Computed values

Crystal; Case; Method; Result
α-cristobalite-type SiO2(101) with a surface OCH3 concentration of 4.9 × 10¹⁸ m⁻²; "surface Si atom (bonded to 4 O; 2.3 Å below the surface's top heavy atom; one of 4 alike)"; r2SCAN on r2SCAN+rVV10 geometries; "ground-state Bader charge of Si 3.23 e; net Bader charge of the core-ionized silicon atom, core-hole charge included 3.49 e"
bare (100)-oriented silicon surface with asymmetric dimers in a primitive (2×2) pattern; "surface Si atom (bonded to 3 Si, and to C of the adsorbate; 0.4 Å below the adsorbate-free surface's top heavy atom; one of 2 alike) beside intact adsorbed CF2, surface coverage 0.85 nm⁻²"; r2SCAN on r2SCAN+rVV10 geometries; "ground-state Bader charge of Si 0.33 e; net Bader charge of the core-ionized silicon atom, core-hole charge included -0.72 e; initial-state Si 2p3/2 CLS range over like atoms (max − min) 0.18 eV"